When the isolated neutral Cr–Sr diatomic system (lowest electronic state found, relative to the separate atoms) is calculated with scalar-relativistic CCSD(T) (remark: not checked against measurements), the energy relative to the separated atoms at R = 2.8 Å is -0.184 eV.

When the isolated neutral V–Kr diatomic system (lowest electronic state found, relative to the separate atoms) is calculated with scalar-relativistic r2SCAN (remark: not checked against measurements), the energy relative to the separated atoms at R = 0.6 Å is 803.0 eV, the energy relative to the separated atoms at R = 0.7 Å is 492.7 eV and the energy relative to the separated atoms at R = 0.8 Å is 309.3 eV.